DFT results

[r²SCAN] beryllium mercury zinc selenide BeHgZn₂Se₄ (R3m), +3% uniaxial strain along [0001], other dimensions held: calculated band gap = 0.60 eV
[GGA-PBEsol] Au2Al2C3 (R3m): calculated band gap = 0.00 eV
[DFT-LDA] Sr2MgCl6 (C2/m): calculated band gap = 4.03 eV
[evGW0@r2SCAN] Ag6AsPO8 (R3): calculated band gap = 1.92 eV
[HSE] Ir7Co (I4/mmm): calculated band gap = 0.00 eV
[PBEsol+DMFT] barium niobium oxide Ba₃NbO₅ (Immm): calculated band gap = 0.00 eV
[HSE] AlB₂As₃ (P6₃mc): calculated band gap = 0.84 eV
[HSE] KLaHf2O6 (P4/mmm): calculated band gap = 4.99 eV